Computed values

Formula	Space group	System	Method	Remark	Result
Ge2LuNi2 (1 0 0)	I4/mmm, No. 139	6.0 Å thick	r²SCAN	-	density of electronic states g(E) within roughly 0.2 eV on either side of the Fermi level 0.588 states/eV per atom
C54 titanium disilicide (0 0 1)	Fddd, No. 70	4.3 Å thick	r²SCAN	-	density of electronic states g(E) within roughly 0.2 eV on either side of the Fermi level 0.673 states/eV per atom
AuCu2Sn (1 0 0)	Ama2, No. 40	6.5 Å thick	GGA-PBE	doubtful: it includes the strain energy of another functional's geometry	surface formation energy 0.70 J/m2
ordered Sn0.5Si0.5O2 (1 1 0)	C2221, No. 20	10.2 Å thick	SevenNet-0 (machine-learned potential)	-	surface formation energy 0.46 J/m2
InN3Sc2	C2/m, No. 12	lead atom occupying an indium lattice site (PbIn), 25% Pb doping	GGA-PBEsol	-	a 10.67 Å; unit-cell parameter b 3.238 Å; lattice constant c 9.140 Å; average bond length at the dopant site (6 nearest neighbors) 2.410 Å; relative variation of the volume per atom 2.272 %
GePtRuSi	P21, No. 4	neutral vacancy on the ruthenium sublattice (VRu), 32-atom supercell	AM05	-	theoretical energy separation between the highest filled and lowest empty states 0.000 eV
ordered Sn0.25Ge0.375Si0.375	Pm, No. 6	neutral silicon self-interstitial (Si_{i}), 32-atom supercell	r²SCAN	-	density of electronic states g(E) within roughly 0.4 eV on either side of the Fermi level 0.084 states/eV per atom
BZO (BaZrO3)	I4/mcm, No. 140	chlorine atom occupying an oxygen lattice site (ClO) (site 1 of 2), 1 in every 18 substituted	GGA-PBEsol	-	substitution energy E_sub 4.15 eV
SnSi2Ge3	P3m1	-	GGA-PBEsol	-	c44 39.80 GPa; Poisson's ratio (Voigt–Reuss–Hill average) 0.237; hardness (Vickers, empirical estimate) 6.518 GPa; longitudinal sound velocity vl (polycrystalline) 5.209 km/s; shear sound speed (polycrystalline) 3.058 km/s; ΘD (elastic) 352.1 K
tetragonal rutile vanadium dioxide (1 0 0)	-	11.3 Å thick	PET-OMat-S (machine-learned potential)	-	surface formation energy 1.03 J/m2
Ba3HfO9Ti2	Pmm2, No. 25	neutral hafnium antisite on the barium site (HfBa) (site 2 of 2), 30-atom supercell	GGA-PBE	-	average displacement of first-nearest-neighbor atoms away from the defect site -0.080 Å; largest atomic shift in the host crystal 0.224 Å
S5SeW3	-	2D form	LDA	doubtful: it includes the strain energy of another functional's geometry	formation energy -0.93 eV per atom
alpha-Bi2O5Se	-	neutral vacancy on the oxygen sublattice (VO) (site 1 of 6), 32 atoms per supercell, pure elements as reference	r2SCAN+D3(BJ)	-	E_f 2.60 eV
Al2AsGaP2 (11-20)	P3m1, No. 156	5.9 Å thick	r²SCAN	doubtful: it includes the strain energy of another functional's geometry	surface formation energy 0.98 J/m2
neighborite (sodium magnesium fluoride)	-	(0 0 1) face, 5.4 Å thick	r²SCAN	-	electron affinity χ 1.63 eV
PbSi5	P3m1, No. 156	-	GGA-PBEsol	-	density of electronic states g(E) within roughly 0.4 eV on either side of the Fermi level 0.152 states/eV per atom
S2SeZn3	Imm2, No. 44	-	MACE-MPA-0 (machine-learned potential)	-	average volume per atom 21.3 Å³ per atom
ordered SnS1.5Se0.5	Cm, No. 8	-	HSE06@PBE	-	theoretical smallest direct gap 1.881 eV
O8PbSi3	C2, No. 5	neutral fluorine interstitial defect (F_{i}), 24 atoms per supercell, pure elements as reference	GGA-PBE	doubtful: it includes the strain energy of another functional's geometry	E_f 0.06 eV
GaIn2S4	P3m1, No. 156	2D form, number of layers: 1	PBEsol+D3(BJ)	doubtful: it includes the strain energy of another functional's geometry	formation energy -0.53 eV per atom
ordered Ba0.5Sr0.5TiO3	R3m, No. 160	neutral vacancy on the titanium sublattice (VTi) (site 1 of 2), 30-atom supercell	GGA-PBEsol	-	average displacement of first-nearest-neighbor atoms away from the defect site 0.181 Å; largest atomic shift in the host crystal 0.332 Å
TiO2	-	(100) film, about 9 Å thick, with Se for the outermost O	GGA-PBE	-	avg. NN distance rNN 2.013 Å; thickness t measured between outermost atomic centres 10.42 Å; separation between a replacement atom and the closest atom in the rest of the thin film 2.511 Å
CoNiW2 (1 1 0)	Pmmm, No. 47	10.9 Å thick	GGA-PBE	-	density of electronic states g(E) within roughly 0.2 eV on either side of the Fermi level 0.929 states/eV per atom
calcium diantimonide (CaSb2)	P21/m, No. 11	(0 1 0) face, 6.4 Å thick	GGA-PBE	-	density of electronic states g(E) within roughly 0.2 eV on either side of the Fermi level 0.861 states/eV per atom